First-principles data

| Compound | System | Theory | Remark | Defect level (+7/-1) above EV of a-InGa₃Zn₂O₈ [eV] |
|---|---|---|---|---|
| C replacing O, plus added H, near the interface of an amorphous HfO₂ layer on amorphous InGa₃Zn₂O₈ | d_int = 6.8 Å (in a-InGa₃Zn₂O₈, from interface #2) | HISS | one site in one model; the glass itself may hold the carrier; the passivant doesn't stay bonded at the defect; includes a wider rearrangement of the stack; an unsure charge correction; the same calculation in HSE06 missed its lab check | 3.35 |